Simulation summary

Formula; Symmetry; Case; Functional; Remark; Result
rock-salt MgO; -; Ga(Mg)–v(Mg) complex, charge +2, spin 3/2, about C2v symmetry, nucleus: O with 6 Mg at 2.09 to 2.14 Å, 5.12 Å from the atom with the most spin, mean of 2 alike; r²SCAN on HSE06 geometries; -; "oxygen-17 quadrupole coupling constant (QCC) -0.95 MHz; spin-up minus spin-down electron count in the atom's Voronoi cell 0.043 electrons"
monoclinic ZrO2; P21/c; Sc(Zr)–Y(Zr) complex, charge -1, spin 1/2, about C1 symmetry, nucleus: Zr with 7 O at 2.06 to 2.19 Å, 2.18 Å from the atom with the most spin; r²SCAN on HSE06 geometries; this charge is never the stable one; "e²qQ/h (⁹¹Zr) -24.3 MHz; spin-up minus spin-down electron count in the atom's Voronoi cell -0.016 electrons"